Computed values

* BaSnS3 [C2/c]: r2SCAN+rVV10 Ba-site V$_{zz}$ 5.59 ×10²¹ V/m², electric field gradient asymmetry η at the barium nucleus 0.68, absolute value of eQV_zz/h at the barium nucleus 31.9 MHz, highest zero-field quadrupole resonance frequency of the Ba nuclei 17.2 MHz, Sn-site V$_{zz}$ 10.3 ×10²¹ V/m², electric field gradient asymmetry η at the tin nucleus 0.99
* LaFeCoP$_2$ [I-4m2, No. 119]: r2SCAN density of states at the Fermi level 0.45 per eV per atom
* Cu2Sb-type MnFeAs: r2SCAN real part of the dielectric function at 633 nm 3.6, imaginary permittivity ε″ at 633 nm 22
* Y$_2$Fe$_2$B$_2$C [C2/m, No. 12]: r2SCAN Drude plasma energy ħΩ_p 2.59 eV, r.m.s. Fermi speed 3.29 ×10⁵ m/s, ρ$_0$ × λ 25.2 ×10⁻¹⁶ Ω m², smallest principal plasma frequency 1.23 eV, plasma frequency along the direction where it is highest 3.92 eV, ρλ product along the best axis 11.7 ×10⁻¹⁶ Ω m²
* Rb$_3$MgH$_5$ [I4/mcm, No. 140]: r2SCAN shear modulus 10.2 GPa, Young's modulus of elasticity 24.7 GPa, Poisson ratio 0.21, mass density 2.48 g/cm³, K 14.0 GPa, A$_U$ 0.16
* C$_{10}$H$_{12}$O$_4$ [P2$_1$/c, No. 14]: r2SCAN+rVV10 convex hull distance ΔE$_{hull}$ 193 meV/atom, cohesive energy 4.83 eV per atom, mass density 1.50 g/cm³
* Ta$_2$C (tantalum hemicarbide) [P-31m, No. 162]: r2SCAN 400–700 nm absorption cross section per volume of a sphere in water in the small-particle limit 12 μm²/μm³, 700–1350 nm absorption cross section per volume of a sphere in water in the small-particle limit 5.4 μm²/μm³
* Cs2K2IrO6 [C2/m]: r2SCAN shifted to the HSE06 gap real part of the refractive index for E ∥ b at 589 nm 1.70, RI at 589 nm (vibration direction 10° from a) 1.97, refractive index at 589 nm nearly normal to the ab plane 2.44
* PbCrF5 [C2/c]: r2SCAN+U electron density-of-states effective mass 8.8 m₀, conduction-band effective DOS at 300 K 6.5e+20 cm⁻³, energy separation to the next conduction band of the same spin 0.00 eV, m$_h$* 6.5 m₀, m$_h$* (DOS) 7.2 m₀, N$_v$ at 300 K 4.8e+20 cm⁻³
* BaRh2AsP [I4mm]: r2SCAN average Bader volume of Ba 26.1 Å3, average Bader volume of Rh 17.5 Å3, average Bader volume of As 22.5 Å3, average Bader volume of P 19.4 Å3
* C$_{14}$H$_{15}$FN$_2$O$_2$S [P-1, No. 2]: r2SCAN+rVV10 electron density-of-states effective mass 6.7 m₀, conduction-band effective DOS at 300 K 4.4e+20 cm⁻³, energy difference between the first and second conduction bands 0.01 eV, m$_h$* 28 m₀, m$_h$* (DOS) 13 m₀, N$_v$ at 300 K 1.1e+21 cm⁻³
* LaMg$_2$Rh$_2$ [I4/mmm, No. 139]: r2SCAN resistivity–mean free path product along the worst axis 22.5 ×10⁻¹⁶ Ω m²
* Rb2PtS2 [Immm]: r2SCAN+rVV10 B/G 1.91, longitudinal sound velocity 3.56 km s⁻¹, transverse speed of sound 1.98 km s⁻¹, mean sound velocity v$_m$ 2.20 km s⁻¹, Debye temperature 222 K, κ$_L$,min 0.48 W m-1 K-1
* NaAl(PO4)F [C2/c]: r2SCAN 2p orbital population per F atom (occupied states) 5.7, mean energy of the filled fluorine 2p states measured from the valence band edge -4.91 eV
* Zr$_3$Fe$_7$ZnAl [R3m, No. 160]: r2SCAN Zn-site V$_{zz}$ -2.68 ×10²¹ V/m², electric field gradient asymmetry η at the zinc nucleus 0.00, absolute value of eQV_zz/h at the zinc nucleus 7.90 MHz, highest zero-field quadrupole resonance frequency of the Zn nuclei 2.37 MHz, Al-site V$_{zz}$ 0.04 ×10²¹ V/m², electric field gradient asymmetry η at the aluminum nucleus 0.00
* Sr3H5F [Cmcm]: r2SCAN shifted to the HSE06 gap static refractive index n(0) 1.82, high-frequency relative permittivity 3.29, index of refraction n for 589 nm light 1.88, static electronic birefringence 0.007, optical birefringence at 589 nm 0.007, direct absorption onset at α = 1 μm⁻¹ 3.61 eV